Computed values

| crystal | case | method | remark | ⁷⁵As isotropic hyperfine coupling constant a_iso [MHz] | b(⁷⁵As) (anisotropic hf term, A∥ = a + 2b) [MHz] |
|---|---|---|---|---|---|
| gallium monoarsenide | Ga_As-Ga_As pair, charge -1, spin 1/2, about C1 symmetry, nucleus: As with 4 Ga at 2.44 to 2.47 Å, 3.93 Å from the atom with the most spin | HSE06 hybrid DFT | sensitive to the k-mesh; the isotropic part lacks core polarization; in a test radical the isotropic part was over 25% off the all-electron value | 55.3 | 27.5 |